transition-state theory on RPBE//r2SCAN+rVV10 predicts that the ligand transfer F* + SiCl2(CH3)2 → Cl* + SiFCl(CH3)2, which hands Cl to a top Ga atom (originally bonded to 5 F) on fivefold-coordinated site on GaF<sub>3</sub>(01-12) (2.01 nm² cell) (remark: r2SCAN+rVV10 missed its lab check on barriers) has a base-10 logarithm of the forward rate per unoccupied site in s⁻¹, from the gas at 1 Torr, 150 °C of -10.1, a base-10 logarithm of the forward rate per unoccupied site in s⁻¹, from the gas at 1 Torr, 250 °C of -8.2 and a base-10 logarithm of the forward rate per unoccupied site in s⁻¹, from the gas at 1 Torr, 350 °C of -6.9.